formula & case & theory & remark & result \\
\hline
HfO2(-111) (monoclinic, hydroxylated, terminal OH 2.3/nm², bridging OH 2.3/nm²) & reaction Ru(tmm)(CO)3 → RuC7H6O3* (in which the surface's O-H bond parts; Ru(tmm)(CO)3 = tricarbonyl(trimethylenemethane)ruthenium), 1.31 nm² surface unit cell & rev-vdW-DF2//r²SCAN+rVV10 & not checked against measurements & adsorbed-product state energy with respect to the isolated reactants -0.62 eV \\
clean (100) surface of TiN & reaction SiMe2(nOct)(NMe2) → C12H28NSi* + H* (by C-H scission, with the H going to the surface's N; SiMe2(nOct)(NMe2) = (dimethylamino)dimethyl(octyl)silane), 1.78 nm² surface unit cell & optB88-vdW//r²SCAN+rVV10 & not checked against measurements & adsorbed-product state energy with respect to the isolated reactants -0.74 eV \\
non-crystalline SiO2 with 4.1 surface OH groups per square nanometer & reaction O-H* + MoO2Cl2 → O-MoO2Cl* + HCl at a full inhibitor layer of phenylphosphonic acid (bound by PhPO3H2 + OH* → PC6H6O3* + H2O; 3.4 per nm²), 1.45 nm² surface unit cell & HSE06-D3(BJ)//r²SCAN+rVV10 & not checked against measurements; a surface atom is drawn up, over an unknown barrier; one patch of a glass that a learned potential made; the slab has a lower form & adsorbed-product state energy with respect to the isolated reactants 0.52 eV; reaction energy from the separated reactants to the separated products 0.44 eV \\
bare Cu(111) & reaction RuO4 → RuO3* + O* at a full inhibitor layer of 1-octanethiol (bound by OctSH → C8H17S* + ½ H2; 6.1 per nm²), 1.48 nm² cell & r²SCAN+rVV10 & not checked against measurements & adsorbed-product state energy with respect to the isolated reactants -0.94 eV \\